DFT-r2SCAN gives tungsten atom replacing aluminum at the Σ3 [1-10](112) symmetric tilt grain boundary in IrAl of CsCl type (replacing Al at the most open boundary site, coverage of one solute atom per 0.88 nm²) (remark: not checked against measurements) a segregation energy from a substitutional site in bulk IrAl (negative if bound) of -1.53 eV.